Calculated properties

amorphous In-Ga-Zn oxide (In:Ga:Zn = 2:3:1), O atom (bonded to 3 In and 1 Zn; to 4 In without the defect; 3.77 Å from the defect) at an O vacancy (charge +2; the missing O was bonded to 3 In and 1 Ga; nearest metals In at 2.4 Å, In at 2.4 Å, In at 2.5 Å, Ga at 2.6 Å and Ga at 2.6 Å)
functional: LAK on r2SCAN geometries
remark: such values missed their lab check; a learned potential made the glass; includes a lasting rearrangement of the glass
nuclear quadrupole coupling constant C_Q of ¹⁷O: 3.08 MHz

amorphous Ga-Zn oxide (Ga:Zn = 5:1), O atom (bonded to 3 Ga at 1.81 to 1.99 Å), defect-free, quenched sample 8
functional: r²SCAN
remark: such values missed their lab check; a learned potential made the glass
nuclear quadrupole coupling constant C_Q of ¹⁷O: 4.41 MHz
asymmetry parameter of the nuclear quadrupole interaction: 0.77

amorphous indium-gallium oxide (1:5 In:Ga), O atom (bonded to 2 In and 2 Ga; 3.15 Å from the defect) at interstitial H (charge -1; as a hydroxyl; nearest metals Ga at 2.6 Å, In at 2.7 Å, Ga at 2.8 Å, Ga at 2.9 Å and Ga at 3.2 Å)
functional: LAK on r2SCAN geometries
remark: such values missed their lab check; a learned potential made the glass; metals trap two of the electrons, and in HSE06 such forms are almost never as stable as charge +1; includes a lasting rearrangement of the glass
nuclear quadrupole coupling constant C_Q of ¹⁷O: -1.50 MHz

amorphous indium-gallium oxide (1:2 In:Ga), O atom (neighbours Ga at 1.87 Å (which has 5 O), Ga at 1.88 Å (5 O), In at 2.07 Å (6 O); 3.24 Å from the defect) at an O vacancy holding one H (charge +1; as H on metal; the missing O was bonded to 2 In and 1 Ga; nearest metals Ga at 1.9 Å, In at 2.7 Å, Ga at 3.0 Å, Ga at 3.2 Å and In at 3.2 Å)
functional: r²SCAN
remark: such values missed their lab check; a learned potential made the glass
nuclear quadrupole coupling constant C_Q of ¹⁷O: 4.34 MHz
asymmetry parameter of the nuclear quadrupole interaction: 0.38

amorphous InGaZnO4 quenched at 270 K/ps, O atom (bonded to 2 In and 1 Zn; 3.08 Å from the defect) at an O vacancy with one H 2.1 Å away (charge -1; as H on metal; the missing O was bonded to 1 Ga and 3 Zn; the metals nearest to the vacant site are Ga at 1.7 Å, Zn at 1.8 Å, Zn at 2.0 Å, Zn at 2.6 Å and Zn at 2.7 Å)
functional: LAK on r2SCAN geometries
remark: such values missed their lab check; a learned potential made the glass; it may ionize in a larger cell; metals trap two of the electrons, and in HSE06 such forms are almost never as stable as charge +1; includes a lasting rearrangement of the glass
nuclear quadrupole coupling constant C_Q of ¹⁷O: 4.29 MHz

amorphous In-Zn oxide (In:Zn = 2:1), O atom (bonded to 2 In and 2 Zn; 3.91 Å from the defect) at interstitial H (charge -1; as H on metal; nearest metals In at 1.8 Å, Zn at 2.2 Å, Zn at 2.5 Å, In at 2.7 Å and In at 3.0 Å)
functional: LAK on r2SCAN geometries
remark: such values missed their lab check; a learned potential made the glass; usually not the lowest form at this charge; includes a lasting rearrangement of the glass; the sign means little, as η is near 1
nuclear quadrupole coupling constant C_Q of ¹⁷O: -1.13 MHz